Simulation summary

- Pd6Cd (#148): MACE-MPA-0 (machine-learned potential) (remark: doubtful: the cell is unstable against strain in DFT) C11 232.5 GPa, C12 118.0 GPa, C13 79.95 GPa, C33 247.6 GPa, C44 23.33 GPa
- TaMo2Se6 (Cm): r²SCAN+D3(BJ) unit-cell parameter a 17.49 Å, unit-cell edge length b 3.365 Å, c 6.662 Å, ρ 7.504 g cm⁻³, average nearest-neighbor distance 2.537 Å, conventional-cell β 107.1 °
- BiAsTe3 (#160): HSE06+D3 V/N 30.7 Å^3/atom
- LaMn2SiN (#63), +1.5% uniaxial deformation along [100]: DFT-r2SCAN net magnetization 0.00 μ_B/atom